the reaction MoF6* → MoF5* + F* on Si-terminated tetragonal MoSi2(112) precovered with 16.9 Si per nm², 1.24 nm² cell / rev-vdW-DF2 (remark: this method missed its lab check on clean surfaces' barriers; the layer has a lower arrangement that the search missed; the surface itself rearranges; counts from the reactant's rearranged layer; only an estimate, as no saddle converged; further bonds break past the saddle) / transition-state energy referenced to the vapour-phase reactant: -2.19 eV
the reaction SiH3Cl* → SiH3* + Cl* on Si-terminated C54-TiSi2(111) precovered with 10.3 Cl per nm², 1.36 nm² cell / RPBE//rev-vdW-DF2 (remark: the layer has a lower arrangement that the search missed; the barrier may be too high, as the path starts above the reactants' lowest state; the surface itself rearranges; counts from the reactant's rearranged layer; the top may be too high, as its layer is in a higher form than the reactant's; may include a further rebuilding of the surface) / transition-state energy referenced to the vapour-phase reactant: 3.43 eV